crystal  space group  system  functional  remark  hole mass (harmonic mean over directions) [m_e]
TiZrHf2O8  Pm, monoclinic  +4.5% equibiaxial strain in (010)  DFT-PBEsol  doubtful  1.191